r2SCAN+D3(BJ)-ATM gives YLuH4 (P4/nmm) (2 + 2 superlattice) an atomic volume of 11 Å3/atom. HISS gives Mg2Cd (C2/c) an atomic volume of 22 Å3/atom.